DFT results

According to GGA-PBEsol, a neutral N vacancy (site 8 of 12) in In4YGaAl6N12 (P1) (24-atom cell) has an average nearest-neighbor outward relaxation at the defect site of 0.048 Å and a largest host-atom relaxation distance of 0.144 Å.

According to GGA-PBE, the NiPd (11-20) surface (R-3m) (4.0 Å film) has an average nearest-neighbor distance ⟨d_NN⟩ of 2.499 Å, a film thickness measured between the outermost atomic centers of 2.709 Å and a minimum interatomic distance of 2.298 Å.

According to LDA, a slab model of the (010) surface of Ga₂AlAsSb₂ (about 9 Å thick ({100} on the underlying tetragonal axes), with N for the outermost As) has a workfunction of 4.72 eV.

According to GGA-PBE, Al₁₆As₄PN₁₁ (I-42m) (remark: doubtful: the moment doesn't fit the electron count, so bands are partly filled on this k-mesh) has a largest local spin magnetic moment μ_spin of 0.029 μ_B.

According to WC, a (110) film of CdO (about 9 Å thick, with Ni for the outermost Cd) has a largest local spin magnetic moment μ_spin of 0.803 μ_B.

According to HSE06@PBE, the Cs₂RbI₃ (110) surface (I4/mmm) (11.3 Å film) has a calculated E_g^dir of 4.836 eV.

According to rVV10, CdGeSe₃ (R3m) has a heat of formation of -0.19 eV per atom.

According to PET-OMat-S (machine-learned potential), VCr₃Te₆ (R-3) has a volume of 24.8 Å³ per atom.

According to GGA-PBE, the wurtzite GaP (11-20) surface (P6₃mc) (5.8 Å film) has an average nearest-neighbor distance ⟨d_NN⟩ of 2.352 Å, a film thickness measured between the outermost atomic centers of 4.254 Å and a minimum interatomic distance of 2.323 Å.

According to GGA-PBE, the Ta₂NbSi₆ (001) surface (C222) (13.2 Å film) has a workfunction of 4.21 eV.

At the LDA level, a sulfur substitutional on nitrogen (S_N) (site 2 of 4) in SiGe₃N₄O₂ (P1) (1 in 12) (remark: doubtful: it includes the strain energy of another functional's geometry) shows a substitution energy of 3.16 eV.

According to GGA-PBE, an antimony substitutional on silicon (Sb_Si) in FeSi-type RuSi (P2₁3) (1 in 16) has a substitution energy of 2.30 eV.